Formula & Functional & d(C–Si) in the adsorbate [Å] & d(Si–H) in the adsorbate [Å] \\
\hline
SiH(CH$_{3}$)$_{3}$ adsorbed on the Ir (111) facet & rev-vdW-DF2 & 1.88 & 1.50 \\